First-principles data

When the gas-phase reaction Hf(NMe2)(OMe)3 → HfH(OMe)3 + MeN=CH2 is calculated with r²SCAN-D4//PBE0-D3(BJ) (remark: not checked against measurements), the reaction enthalpy at 298 K is 189.1 kJ/mol.